Simulation summary

[evGW0@r²SCAN] calcium lanthanum bismuth oxide Ca₂LaBiO₆ (space group C2/m): calculated smallest direct gap = 3.795 eV